DFT results

- ZrRuP2 in Pnma: r2SCAN+rVV10 ΔE_f -0.81 eV per atom
- PdOsS3 in P-1: r2SCAN+rVV10 ΔE_f -0.43 eV per atom
- CrMnBaO6 in No. 26: r2SCAN+U maximum atomic magnetic moment μ_max 2.59 μ_B, μ_0M_s 0.00 T, energy gain of the FM state over the most stable alternative spin configuration -14 meV per magnetic atom
- MnCuOSe in No. 11: HSE06+D3 ΔE_f -1.04 eV per atom